[r2SCAN+rVV10] monoclinic NiCrTe4 (nickel chromium telluride) [C2/m]: single-crystal elastic constant C46 = 0.2 GPa
[r2SCAN] Gd3NbO7 [C2221]: single-crystal elastic constant C11 = 173 GPa, single-crystal elastic constant C12 = 78.4 GPa, single-crystal elastic constant C13 = 103 GPa, single-crystal elastic constant C22 = 275 GPa, single-crystal elastic constant C23 = 112 GPa, single-crystal elastic constant C33 = 298 GPa
[r2SCAN+U] Sr2LaMoO6 [P21/c]: single-crystal elastic constant C11 = 196 GPa, single-crystal elastic constant C12 = 116 GPa, single-crystal elastic constant C13 = 74.9 GPa, single-crystal elastic constant C22 = 214 GPa, single-crystal elastic constant C23 = 76.6 GPa, single-crystal elastic constant C33 = 217 GPa
[r2SCAN] monoclinic Ca-Ir-Al compound Ca3Ir4Al7 [C2/m]: single-crystal elastic constant C44 = 51.4 GPa, single-crystal elastic constant C55 = 34.7 GPa, single-crystal elastic constant C66 = 47.0 GPa, single-crystal elastic constant C15 = -5.7 GPa, single-crystal elastic constant C25 = 9.0 GPa, single-crystal elastic constant C35 = 7.0 GPa
[r2SCAN+rVV10] monoclinic C5H9LiO2 [P2_1/c]: single-crystal elastic constant C11 = 24.0 GPa, single-crystal elastic constant C12 = 9.6 GPa, single-crystal elastic constant C13 = 10.5 GPa, single-crystal elastic constant C22 = 25.6 GPa, single-crystal elastic constant C23 = 8.3 GPa, single-crystal elastic constant C33 = 15.5 GPa
[r2SCAN] monoclinic Fe2Ge2La2N [C2/m]: single-crystal elastic constant C44 = 67.3 GPa, single-crystal elastic constant C55 = 36.5 GPa, single-crystal elastic constant C66 = 48.9 GPa, single-crystal elastic constant C15 = -4.4 GPa, single-crystal elastic constant C25 = 6.9 GPa, single-crystal elastic constant C35 = -23.4 GPa
[r2SCAN] monoclinic CSc4SeTe2 [P2/m]: single-crystal elastic constant C11 = 156 GPa, single-crystal elastic constant C12 = 40.5 GPa, single-crystal elastic constant C13 = 50.8 GPa, single-crystal elastic constant C22 = 169 GPa, single-crystal elastic constant C23 = 53.5 GPa, single-crystal elastic constant C33 = 163 GPa
[r2SCAN] Eu2(CN2)Cl2 [C2/m]: single-crystal elastic constant C44 = 16.9 GPa, single-crystal elastic constant C55 = 28.6 GPa, single-crystal elastic constant C66 = 15.1 GPa, single-crystal elastic constant C15 = -8.9 GPa, single-crystal elastic constant C25 = -3.7 GPa, single-crystal elastic constant C35 = -0.2 GPa
[r2SCAN] monoclinic Nb2VTe4 (niobium vanadium telluride) [C2/m]: single-crystal elastic constant C46 = 8.1 GPa
[r2SCAN+U] Ca3Mn2Ir2O12 [P1]: single-crystal elastic constant C11 = 219 GPa, single-crystal elastic constant C12 = 98.2 GPa, single-crystal elastic constant C13 = 93.9 GPa, single-crystal elastic constant C22 = 232 GPa, single-crystal elastic constant C23 = 92.0 GPa, single-crystal elastic constant C33 = 240 GPa
[r2SCAN+U+rVV10] monoclinic Mn3In2F8 (manganese indium fluoride) [C2/m]: single-crystal elastic constant C46 = -3.1 GPa
[r2SCAN] Sr2Ca3Rh2 [C2/m]: single-crystal elastic constant C44 = 24.1 GPa, single-crystal elastic constant C55 = 15.1 GPa, single-crystal elastic constant C66 = 21.1 GPa, single-crystal elastic constant C15 = -0.8 GPa, single-crystal elastic constant C25 = -0.4 GPa, single-crystal elastic constant C35 = 5.3 GPa
[r2SCAN+rVV10] C4H14CdCl2N2O5S [P21]: single-crystal elastic constant C11 = 39.3 GPa, single-crystal elastic constant C12 = 16.6 GPa, single-crystal elastic constant C13 = 22.6 GPa, single-crystal elastic constant C22 = 46.6 GPa, single-crystal elastic constant C23 = 18.1 GPa, single-crystal elastic constant C33 = 47.2 GPa
[r2SCAN+U] Y2MgCoO6 [P21/c]: single-crystal elastic constant C46 = 10.3 GPa
[r2SCAN] monoclinic Zn2MnPd2O8 (zinc manganese palladium oxide) [C2/m]: single-crystal elastic constant C44 = 84.2 GPa, single-crystal elastic constant C55 = 51.0 GPa, single-crystal elastic constant C66 = 5.6 GPa, single-crystal elastic constant C15 = 25.1 GPa, single-crystal elastic constant C25 = -10.1 GPa, single-crystal elastic constant C35 = -13.0 GPa
[r2SCAN] cubic Sc4Rh12P (scandium rhodium phosphide) [Im-3m]: single-crystal elastic constant C11 = 286 GPa, single-crystal elastic constant C12 = 163 GPa, single-crystal elastic constant C44 = 79.0 GPa
[r2SCAN] monoclinic CCa2Fe2Ge2 [C2/m]: single-crystal elastic constant C11 = 156 GPa, single-crystal elastic constant C12 = 32.7 GPa, single-crystal elastic constant C13 = 29.2 GPa, single-crystal elastic constant C22 = 148 GPa, single-crystal elastic constant C23 = 54.1 GPa, single-crystal elastic constant C33 = 135 GPa
[r2SCAN+rVV10] triclinic C12H14N2O3S [P-1]: single-crystal elastic constant C11 = 21.5 GPa, single-crystal elastic constant C12 = 6.6 GPa, single-crystal elastic constant C13 = 4.8 GPa, single-crystal elastic constant C22 = 29.0 GPa, single-crystal elastic constant C23 = 12.2 GPa, single-crystal elastic constant C33 = 31.7 GPa
[r2SCAN] rhombohedral Hf-Zr-Fe compound HfZr3Fe8 [R3m]: single-crystal elastic constant C11 = 264 GPa, single-crystal elastic constant C12 = 81.5 GPa, single-crystal elastic constant C13 = 73.9 GPa, single-crystal elastic constant C33 = 271 GPa, single-crystal elastic constant C44 = 82.3 GPa, single-crystal elastic constant C14 = -11.5 GPa
[r2SCAN+rVV10] Ca8AuSb5 [I-4]: single-crystal elastic constant C11 = 85.6 GPa, single-crystal elastic constant C12 = 18.6 GPa, single-crystal elastic constant C13 = 20.4 GPa, single-crystal elastic constant C33 = 84.9 GPa, single-crystal elastic constant C44 = 18.0 GPa, single-crystal elastic constant C66 = 21.0 GPa
[r2SCAN] monoclinic Hf2CoSi2 (hafnium cobalt silicide) [C2/m]: single-crystal elastic constant C44 = 126 GPa, single-crystal elastic constant C55 = 112 GPa, single-crystal elastic constant C66 = 126 GPa, single-crystal elastic constant C15 = -4.7 GPa, single-crystal elastic constant C25 = 6.1 GPa, single-crystal elastic constant C35 = 7.4 GPa
[r2SCAN] tetragonal CrCuO3SSr2 [P4/nmm]: single-crystal elastic constant C11 = 224 GPa, single-crystal elastic constant C12 = 70.1 GPa, single-crystal elastic constant C13 = 62.1 GPa, single-crystal elastic constant C33 = 134 GPa, single-crystal elastic constant C44 = 58.5 GPa, single-crystal elastic constant C66 = 72.3 GPa
[r2SCAN+U] γ-LiO5V2: single-crystal elastic constant C11 = 155 GPa, single-crystal elastic constant C12 = 57.3 GPa, single-crystal elastic constant C13 = 46.9 GPa, single-crystal elastic constant C22 = 179 GPa, single-crystal elastic constant C23 = 48.2 GPa, single-crystal elastic constant C33 = 79.0 GPa
[r2SCAN] monoclinic SiP2O7 [P21/c]: single-crystal elastic constant C46 = -17.4 GPa